{"formula": "tetragonal Ag1 Au1 La6", "sg": "I4/mmm, tetragonal", "xc": "r²SCAN", "mean Bader basin volume V_Bader of La [Å^3]": 33.0, "mean Bader basin volume V_Bader of Ag [Å^3]": 30.7, "mean Bader basin volume V_Bader of Au [Å^3]": 34.2}
{"formula": "LaAg3F6", "sg": "P21/c", "xc": "r²SCAN", "n-type DOS effective mass [m_0]": 0.62, "effective density of states in the conduction band at 300 K [cm^-3]": 1.2e+19, "energy difference between the first and second conduction bands [eV]": 2.14, "valence-band hole effective mass [m_0]": 5.5, "hole density-of-states effective mass [m_0]": 14, "N_v at 300 K [cm^-3]": 1.3e+21}
{"formula": "orthorhombic As3 Cs2", "sg": "Fmmm, orthorhombic", "xc": "r2SCAN+rVV10 shifted to the HSE06 gap", "long-wavelength refractive index": 2.67, "high-frequency dielectric constant": 7.11, "Δn (long-wavelength limit)": 0.792, "birefringence at a wavelength of 589 nm": 0.960, "direct absorption onset at α = 1 μm⁻¹ [eV]": 1.32, "calculated offset of the absorption onset above the band gap [eV]": 0.41}
{"formula": "orthorhombic Ba1 In2 Te4", "sg": "Cccm, orthorhombic", "xc": "r2SCAN+rVV10 shifted to the HSE06 gap", "RI at 589 nm (along a)": 3.39, "refractive index at 589 nm for light polarized along b": 3.01, "c-axis refractive index at 589 nm": 3.02}
{"formula": "monoclinic Br4 K1 Sc1", "sg": "C2/c, monoclinic", "xc": "r2SCAN+rVV10", "minimum scandium–bromine bond distance d_min [Å]": 2.53, "minimum potassium–bromine bond distance d_min [Å]": 3.16}
{"formula": "triclinic Sr(OH)Cl·4H2O", "sg": "P-1, triclinic", "xc": "HSE", "calculated min. direct gap [eV]": 6.35, "calculated band-gap energy (incl. SOC) [eV]": 6.35}
{"formula": "InAm2SbO7", "sg": "Imma", "xc": "r²SCAN", "n-type DOS effective mass [m_0]": 6.8, "effective density of states in the conduction band at 300 K [cm^-3]": 4.5e+20, "separation between the lowest conduction band and the next one of the same spin [eV]": 0.09, "energy separation to the opposite-spin conduction band minimum [eV]": 0.65, "valence-band hole effective mass [m_0]": 2.7, "hole density-of-states effective mass [m_0]": 2.2}
{"formula": "orthorhombic FeC6N2H4Br2", "sg": "Pmc21, orthorhombic", "xc": "r2SCAN+rVV10", "occupation n_1s per H atom": 0.6, "barycentre of the filled part of the H 1s band referenced to the valence band edge E_v [eV]": -7.33, "occupation n_4p per Br atom": 5.6, "barycentre of the filled part of the Br 4p band referenced to the valence band edge E_v [eV]": -2.87}
{"formula": "tetragonal Al1 Au1 Ta1", "sg": "I4mm, tetragonal", "xc": "r²SCAN", "average interband ε₂ between 800 and 2500 nm": 29}
{"formula": "monoclinic La3 Ni1 Rh1", "sg": "C2/m, monoclinic", "xc": "r²SCAN", "formation enthalpy [eV/atom]": -0.4}
{"formula": "Mg4RhGa", "sg": "C2/c", "xc": "r²SCAN", "occupation n_4d per Rh atom": 9.0, "normalized first moment of the occupied Rh 4d projected density of states about E_F [eV]": -2.14, "occupation n_4s per Ga atom": 1.7, "normalized first moment of the occupied Ga 4s projected density of states about E_F [eV]": -6.17, "occupation n_4p per Ga atom": 3.5, "normalized first moment of the occupied Ga 4p projected density of states about E_F [eV]": -2.26}
{"formula": "monoclinic C2H13B11KNO", "sg": "C2/m, monoclinic", "xc": "r2SCAN+rVV10", "hole effective mass at 12° from the a axis [m_0]": 15, "b-axis hole mass m_h,b [m_0]": 20}
{"formula": "tetragonal Nb1 P1 Si1", "sg": "I4/mmm, tetragonal", "xc": "r²SCAN", "formation enthalpy [eV/atom]": -0.6}
{"formula": "rhombohedral Ga2 Rh1 Sc4 Zn1", "sg": "R-3m, rhombohedral", "xc": "r²SCAN", "real part of the dielectric function at 633 nm": 3.0, "imaginary part of the dielectric function at 633 nm": 15}
{"formula": "monoclinic K2 Pb4 Ra1", "sg": "C2/c, monoclinic", "xc": "r²SCAN", "atomic volume [Å^3/atom]": 39}
{"formula": "MnAsO4", "sg": "Pnc2", "xc": "r2SCAN+U", "minimum arsenic–oxygen bond distance d_min [Å]": 1.82, "minimum manganese–oxygen bond distance d_min [Å]": 1.92}